With DFT (r2SCAN), we obtain for Hf on the La site (HfLa) in LaRh$_{2}$PtB in No. 10 (substitution level 1/6) a cell length a of 4.250 angstrom, a cell length b of 4.290 angstrom, a lattice parameter c of 4.289 angstrom, an average distance from the dopant site to its 12 nearest neighbors of 2.889 angstrom and a change in cell volume per atom of -1.486 %.

Calculations on a neutral Sb antisite on the As site (SbAs) (site 2 of 3) in In$_{5}$AlAs$_{3}$Sb$_{3}$ in No. 156 (36-atom supercell, elemental reference states) with hybrid DFT (HSE06) (remark: doubtful: it includes the strain energy of another functional's geometry) yield a defect formation energy of 0.25 eV.

Calculations on CrInSe$_{3}$ in No. 36 with hybrid DFT (HSE06) yield a maximum spin magnetic moment on a single atom of 3.198 μ_B.

Calculations on Cs2SrPb2Se4 in C2/m with HSE03 yield a computed band gap of 1.57 eV.